First-principles data

single gas-phase pair of neutral W and Bi atoms, most stable electronic state found; scalar-relativistic r2SCAN; E(HOMO) at a distance of 1.6 Å: -4.57 eV; E(HOMO) at a distance of 1.8 Å: -4.73 eV; E(HOMO) at a distance of 2 Å: -5.05 eV; E(HOMO) at a distance of 2.2 Å: -4.98 eV; E(HOMO) at a distance of 2.4 Å: -4.99 eV
polar Pca2_1 Hf0.5Zr0.5O2(001) slab between the (110) faces of two molybdenum electrodes shorted together, 8 cation planes thick, ordered alloy, bcc Mo strained to fit the film, abrupt single-domain model, polarization counted from cubic fluorite, with Al in place of all the outermost cations and 1/2 O removed for each outermost cation at its top interface; PBEsol on r2SCAN+rVV10 geometries (remark: not checked against measurements; such voltages were far off in lab checks, mostly with the wrong sign); built-in voltage Vbi (top minus bottom electron barrier, D = 0): 0.41 V
gas-phase transition state leading from RhCl(CO)2 and NH3 to the oxidative-addition product RhH(NH2)Cl(CO)2, singlet PES; ωB97X-D3(BJ); length of the breaking N–H bond: 1.78 Å; Mayer bond index of the breaking N···H bond: 0.31; forming Rh–N bond length: 1.97 Å; MBO(Rh···N) for the bond being formed: 0.77; forming Rh–H bond length: 1.55 Å; MBO(Rh···H) for the bond being formed: 0.72
non-crystalline Ga-Zn oxide of metal composition Ga:Zn = 1:2, O atom (bonded to 1 Ga and 2 Zn; 2.93 Å from the defect) at an O vacancy holding one H (charge -1; as H on metal; the missing O was bonded to 4 Zn; nearest metals Zn at 1.6 Å, Zn at 1.8 Å, Zn at 1.9 Å, Zn at 2.1 Å and Zn at 2.9 Å); DFT-r2SCAN (remark: not checked against measurements; a learned potential made the glass; it may ionize in a larger cell; metals trap two of the electrons, and in HSE06 such forms are almost never as stable as charge +1; without the cell's charged background, about 0.2 eV higher per unit of positive charge; with the core hole its sign may differ); initial-state O 1s core-level binding energy shift relative to the O average in the defect-free film: -0.64 eV; initial-state ΔBE(O 1s) vs. the same atom without the defect: -0.23 eV
Mo(110) without adsorbates, one impact of a neutral 25 eV Ar atom, incident along the normal, on a line that passes 1.56 Å from Mo at the top and 1.68 Å from Mo at the top, slab at 0 K, at the moment of the greatest force on the projectile; PBEsol on r2SCAN geometries (remark: not checked against measurements; one trajectory, not a mean); E_pot relative to the resting slab plus the isolated projectile: 12.93 eV
surface reaction SiCl_ads → Cl_ads + Si_ads on the mixed Co–Si termination of CoSi(100); harmonic transition-state theory on rev-vdW-DF2 (remark: this method missed its lab check on barriers); log10 of the forward rate coefficient in s⁻¹ at 200 °C: 11.6; log10 of the forward rate coefficient in s⁻¹ at 300 °C: 11.8; log10 of the forward rate coefficient in s⁻¹ at 400 °C: 11.9; common logarithm of the rate constant of the back reaction in s⁻¹ per site, at 300 °C and unit coverages: 12.1
Ga vacancy near the interface of amorphous SiO2 on amorphous InGaZnO4 (model 2), within non-crystalline InGaZnO4, 2.4 Å from interface no. 1; HISS (remark: one site in one model; a metastable level in HSE06; the glass itself may hold the carrier; the defect moves or rebonds away from this site; includes a wider rearrangement of the stack; the same calculation in HSE06 missed its lab check); (-1/-2) charge transition level above the a-InGaZnO4 VBM: 2.95 eV
the aqueous reaction H3PO4 + GeF(OH)3 → HF + P(O)(OH)2(OGe(OH)3), undissociated molecules at 1 mol/L in pure water, no explicit solvent; DLPNO-CCSD(T)/CBS//B3LYP-D4 plus ωB97M-V/SMD solvation (remark: checked against only a few measurements; the continuum hydrates HF too weakly); reaction free energy at 25 °C: 24.8 kJ mol⁻¹
neutral loss of CO on electron ionization of gaseous FeH(CO)3 (products: FeH(CO)2⁺ + CO + 2 e⁻); B2GP-PLYP-D3(BJ)//ωB97X-D3(BJ) (remark: not checked against measurements; a ground state's spin is unsure; spin-contaminated; a structure keeps a stray imaginary mode); thermochemical onset at 0 K: 9.66 eV
an α-In2Se3-type monolayer of In2S3, at +1% biaxial strain, relaxed from a polar start, fourfold metal below and sixfold above; r2SCAN+rVV10 (remark: not checked against measurements); theoretical bandgap: 1.58 eV
single gas-phase pair of neutral Cl and Ag atoms, lowest state found, classical two-body scattering using the repulsive portion of V(R), COM collision energy; scalar-relativistic ωB97M-V (remark: not checked against measurements); σm at 100 eV: 3.84 Å²; σm at 300 eV: 2.39 Å²; σm at 1000 eV: 1.29 Å²; σm at 3000 eV: 0.627 Å²
organosilica glass (SiCOH) with Si:CH3 = 3:2 (model composition Si27C18O45H54), reaction Si-CH3 + HF → Si-F + CH4 of one molecule with one Si-CH3 bond, lowest identified by screening such bonds; r2SCAN on r2SCAN+rVV10 geometries (remark: barely checked against measurements; the glass is a bond-switching model; probably about 0.2 eV too low, to judge by coupled cluster on molecules); transition-state energy relative to the gas-phase molecule and pristine glass: 1.40 eV